[r2SCAN] Sn at the Σ13 (510)[001] symmetric tilt grain boundary in bcc Mo, 1 solute atom per 0.76 nm² (remark: not checked against measurements): energy change on moving the solute from a substitutional site in bulk Mo to the free-surface site where cleavage leaves it = -2.84 eV